| Crystal | Symmetry | System | Theory | Remark | Substitution energy [eV] |
|---|---|---|---|---|---|
| yttrium manganese boride YMn₂B₂ | I4/mmm | Ga_B, on 1 of 10 sublattice sites | HSE06 | doubtful: the cell isn't fully relaxed | -0.26 |
| Ir-Zn-Ga compound Ir₂ZnGa | Fm3̄m | Si_Ga, on 1 of 8 sublattice sites | r²SCAN | - | -0.71 |
| Ba-Au-Cu compound BaAuCu | P6̄m2 | Li_Au, on 1 of 8 sublattice sites | r²SCAN | - | 1.58 |
| akimotoite (MgSiO₃) | R3̄ | Se_Mg, on 1 of 14 sublattice sites | r2SCAN+rVV10 | - | 9.27 |